[r2SCAN] TiAuB (P-3m1): E_f = -0.70 eV/atom
[SevenNet-l3i5 (machine-learned potential)] LaBiAl2O6 (R3): E_f = -2.69 eV/atom
[OFR2] ZrAuGe2 (P4/nmm): E_f = -0.44 eV/atom
[HSE06] VRh2Ga (P4/mmm) (remark: doubtful: it includes the strain energy of another functional's geometry): E_f = -0.71 eV/atom
[PBEsol] Ag2ZnPbTe4 (I-42m): E_f = -0.10 eV/atom
[HSE06+D3(BJ)] BiIn2LaTe6 (#8): E_f = -0.62 eV/atom
[r2SCAN+rVV10] BaZrV2O8 (#164): E_f = -3.11 eV/atom
[PBEsol] Al3TaO7 (#20): E_f = -2.64 eV/atom
[r2SCAN+SOC] Ag3BiS2Te2 (#5) (remark: doubtful: it includes the strain energy of another functional's geometry): E_f = -0.05 eV/atom
[SevenNet-0 (machine-learned potential)] lead antimonate (#12): E_f = -1.26 eV/atom
[optB88-vdW] Zr2HfN (#71) (remark: doubtful: it includes the strain energy of another functional's geometry): E_f = -1.01 eV/atom
[PBEsol+SOC] BaAu3Si (#160) (remark: doubtful: it includes the strain energy of another functional's geometry): E_f = -0.55 eV/atom
[r2SCAN+rVV10] SrPbTeO6 (P312): E_f = -1.70 eV/atom
[r2SCAN] KMgAsCl6 (#149): E_f = -1.57 eV/atom
[LDA] stannite Ag2CdGeSe4: E_f = -0.23 eV/atom
[rev-vdW-DF2] Ag3TaS3Te (#160): E_f = -0.44 eV/atom
[r2SCAN] RbCdSbBr5Cl (#1): E_f = -1.26 eV/atom
[TM] Y3AlN (#221): E_f = -1.00 eV/atom
[LDA] Na3TaO4 (C2/m): E_f = -2.54 eV/atom
[r2SCAN] Mo2SnP (#31): E_f = -0.15 eV/atom
[PBEsol] Ta2PtAl3 (#194): E_f = -0.62 eV/atom
[LDA] VTaSi (#129) (remark: doubtful: it includes the strain energy of another functional's geometry): E_f = -0.20 eV/atom
[MS2] Al5N2P3 (#44) (remark: doubtful: it includes the strain energy of another functional's geometry): E_f = -0.87 eV/atom
[LDA] KLiCdSe2 (#119) (remark: doubtful: it includes the strain energy of another functional's geometry): E_f = -1.01 eV/atom
[LDA] SrYZn2Si2 (#164): E_f = -0.59 eV/atom
[mBEEF] ZrInSn (#63) (remark: doubtful: it includes the strain energy of another functional's geometry): E_f = -0.46 eV/atom
[HSE06] Au2LiZn4 (#166) (remark: doubtful: it includes the strain energy of another functional's geometry): E_f = -0.29 eV/atom
[r2SCAN+D3(BJ)+SOC] Pd2Ag3 (C2/m) (remark: doubtful: it includes the strain energy of another functional's geometry): E_f = -0.08 eV/atom
[SCAN+rVV10] MgY3S (Pm-3m): E_f = -0.88 eV/atom
[PBEsol] Cu5AgO2 (#8): E_f = -0.17 eV/atom
[WC] CGe3 (P-4m2): E_f = 0.53 eV/atom
[PBEsol] TiPt2Ni (#123): E_f = -0.81 eV/atom